Al₃NiRhIr [P3m1, No. 156], Si substitutional on Al (Si_Al) (next to 3 Ir, 2 Ni and 3 Rh), 1 out of 18; PET-OMat-S (machine-learned potential); substitution energy: 0.8 eV
SnAg₃Ba [I4mm, No. 107], (100)-oriented surface, 7.4-Å-thick slab; r2SCAN meta-GGA; mean distance to the nearest neighbour: 2.880 Å; distance between the film's outermost nuclei: 5.317 Å; shortest distance between two atoms: 2.693 Å